An O atom (bonded to 1 In and 3 Zn; 3.41 Å from the defect) at interstitial H (charge -1; as H on metal; nearest metals Zn at 1.6 Å, Zn at 1.7 Å, Ga at 2.7 Å, In at 2.9 Å and In at 3.3 Å) in amorphous InGaZnO4 generated with a cooling rate of 3 K/ps was studied in HSE06 on r2SCAN geometries (remark: such values missed their lab check; a learned potential made the glass; usually not the lowest form at this charge), where its NQCC C_Q for ¹⁷O equals -3.40 MHz.